DFT results

According to HSE, scandium nickel rhodium silicide (ScNiRhSi2) [#119] has a calculated bandgap of 0.0 eV.

According to HSE, neptunium plutonium nitride (NpPuN3) [#12] has a calculated bandgap of 0.1 eV.

At the HSE level, rubidium sodium copper oxide (RbNa2CuO2) [#107] shows a calculated bandgap of 3.3 eV.

According to r²SCAN, YZrCo2 [Amm2] has a calculated bandgap of 0.0 eV.

According to HSE, lanthanum yttrium vanadium oxide (LaYV2O8) [#119] has a calculated bandgap of 4.5 eV.

According to HSE, rock-salt copper(I) bromide has a calculated bandgap of 2.0 eV. In the lab, CuBr (cubic, F-43m) shows a band gap of 2.94 eV (293 K).

At the r²SCAN level, intermetallic Hf2FeIr [#123] shows a calculated bandgap of 0.0 eV.

According to HSE, RbLi2IBr2 [#11] has a calculated bandgap of 5.4 eV.

According to r²SCAN, yttrium plutonium sulfide (Y5PuS6) [#12] has a calculated bandgap of 0.0 eV.

At the HSE level, RbK2InCl6 [R3] shows a calculated bandgap of 5.3 eV.

At the HSE level, Ag2PdCl4 (silver tetrachloropalladate) [#64] shows a calculated bandgap of 2.3 eV.

According to HSE, sodium rhodium iridium sulfide (Na4Rh3IrS8) [#166] has a calculated bandgap of 1.9 eV.

At the HSE level, Ac2MoSbO8 [#2] shows a calculated bandgap of 2.6 eV.

At the HSE level, YAuOSe [P4/nmm] shows a calculated bandgap of 1.3 eV.

At the r2SCAN+U level, calcium cobalt oxide (Ca3Co4O9) [#1] shows a calculated bandgap of 1.6 eV.

At the HSE level, Ra3SrCa2Mo2O12 [P-4m2] shows a calculated bandgap of 3.5 eV.

At the HSE level, chromium uranium selenide (Cr4USe8) [#166] shows a calculated bandgap of 0.7 eV.

At the HSE level, tantalum vanadium oxide (TaVO5) [#85] shows a calculated bandgap of 3.3 eV.

According to HSE, calcium scandium hafnium sulfide (CaSc2HfS6) [#146] has a calculated bandgap of 2.9 eV.

At the HSE level, C14H14Zr [#9] shows a calculated bandgap of 4.3 eV.

According to HSE, W3Te4S2 [#156] has a calculated bandgap of 0.0 eV.

According to HSE, lanthanum niobium oxide (La2NbO5) [#62] has a calculated bandgap of 0.0 eV.

According to HSE, YPdTeO6 [#163] has a calculated bandgap of 2.1 eV.

At the r2SCAN+U level, radium copper americium oxide (Ra2CuAmO6) [#139] shows a calculated bandgap of 0.5 eV.